DFT results

formula, space group, system, theory, remark, result
Mo, "Im-3m, cubic", "isolated 1.12 nm thick (110) slab, number of atomic layers: 5, T: 300 K, transport axis: [001]", PBEsol on rescaled r2SCAN geometries, not checked against measurements, ballistic electrical conductance per unit transverse length 20.5 G₀/nm; specific ballistic conductance Gb/A 1.43 ×10¹⁵ S/m²; specific ballistic conductance (G/A) divided by its bulk value 1.09; conductivity relative to bulk at the same constant relaxation time 0.935
Ir, "Fm-3m, cubic", "isolated 1.78 nm thick (111) slab, 8-atomic-layer slab, ordered N adsorption on the top side at a coverage of 7.8 × 10¹⁴ atoms/cm², conduction along [10-1] at 300 K", r2SCAN, not checked against measurements; the adsorbed layer is unstable against desorbing as molecules, ballistic electrical conductance per unit width with a rigid -0.2 eV shift of the Fermi level 34.2 G₀/nm; ballistic electrical conductance per unit width with a rigid -0.1 eV shift of the Fermi level 34.5 G₀/nm; ballistic electrical conductance per unit width with a rigid +0.1 eV shift of the Fermi level 33.4 G₀/nm; ballistic electrical conductance per unit width with a rigid +0.2 eV shift of the Fermi level 33.4 G₀/nm